First-principles data

r2SCAN ΔSCF predicts that a complex of Ga-site Si and O-site N in indium gallium zinc oxide (P2/m, no. 10) (Ga and Zn ordered in rows, charge 0, on the O site with 2 Ga at 1.90 Å and 2 Zn at 1.99 to 2.34 Å, atom: O with 1 Si at 1.66 Å and 2 Zn at 2.03 to 2.05 Å, 1.7 Å from the defect) (remark: such values missed their lab check) has an oxygen 1s core-electron binding energy minus its value at the same site in the defect-free lattice of 0.46 eV, an O 1s binding energy minus its site-averaged value in the defect-free lattice of 0.54 eV, an initial-state O 1s binding-energy shift with respect to the corresponding site in the pristine crystal of 0.14 eV and a screening contribution to the O 1s binding-energy shift with respect to the corresponding site in the pristine crystal of 0.32 eV.